formula  symmetry  functional  Ge quadrupolar coupling constant CQ (absolute value) [MHz]  highest Ge NQR frequency [MHz]
Pt₅SrGe₂  Immm, #71  DFT-r2SCAN  46.4  7.72